Simulation summary

| Crystal | Symmetry | System | Theory | Result | measured |
|---|---|---|---|---|---|
| monoclinic OsFeTe4 | #10 | - | r²SCAN | net magnetic moment 0.00 μB/atom | - |
| orthorhombic Ti2O3F | #38 | - | r2SCANh | calculated least direct gap 1.21 eV; density 4.12 g/cm³ | Ti2O3F (rutile, P42/mnm): density = 4.26 g/cm³ (X-ray density, X-ray cell) |
| triclinic MnCoLaRaO6 | #2 | - | r2SCAN+U | density 7.60 g/cm³; energy above competing phases 37 meV/atom | - |
| rhombohedral sodium tetrahydroborate | #146 | - | r²SCAN | bulk modulus 14 GPa | NaBH4 (Fm-3m): bulk modulus = 15 GPa |
| orthorhombic CaSrSi | #62 | - | LAK | net magnetic moment 0.00 μB/atom | - |
| KCuHfTe3 | Cmcm | - | PBE | volume 30.2 Å³/atom | - |
| orthorhombic GdCs5S4 | #36 | - | PBE | formation energy -1.35 eV/atom | - |
| K2CoSe2 | Ibam | - | r²SCAN | volume 28.9 Å³/atom | - |
| hexagonal TlLaLi | #189 | - | r²SCAN | formation energy -0.41 eV/atom | - |
| triclinic iron(III) oxide | #2 | - | r²SCAN | formation energy -1.62 eV/atom | Fe2O3 (hematite, R-3c): formation enthalpy = -824.4 kJ/mol (298 K) |
| Ti2PS | P63/mmc | - | PBE | density 4.30 g/cm³; cohesive energy 5.53 eV/atom; states at Fermi level 0.66 per eV per atom | - |
| monoclinic Pt4Rb3Cs5 | #6 | start: r²SCAN | G0W0 from r2SCAN | least direct gap by G0W0 from r2SCAN 2.81 eV; excess of the least direct gap over the band gap by G0W0 from r2SCAN 0.04 eV | - |